InP(110)-supported Sb_4 cluster (bare support), lowest heaped or upright form
functional: r2SCAN+rVV10
shortest Sb-Sb distance within the cluster: 2.86 Å
shortest distance to a surface P atom: 2.49 Å
net Bader charge on the cluster: 0.17 e
net Hirshfeld spin moment on the cluster: 0.0 μB
adhesion energy against the free cluster frozen in this shape (positive if bound): 4.47 eV

Sb_4 on F-terminated TiN(111), F filling every site of the next N layer, lowest flat-lying form
functional: r2SCAN+rVV10
remark: the flat form may be barely stable, or a saddle; an idealized termination
shortest Sb-Sb distance within the cluster: 2.77 Å
shortest distance to a surface F atom: 3.50 Å
net Bader charge on the cluster: 0.09 e
net Hirshfeld spin moment on the cluster: 0.0 μB
adhesion energy against the free cluster frozen in this shape (positive if bound): 0.53 eV